DD-RSH-CAM gives a Ta monovacancy in AgCu2TaSe4 [#111] (remark: further charges may be stable) a (0/2−) charge transition level above the VBM of 1.61 eV, a (0/2−) charge transition level below the CBM of 1.20 eV, a (2−/3−) charge transition level above the VBM of 2.22 eV and a (2−/3−) charge transition level below the CBM of 0.59 eV.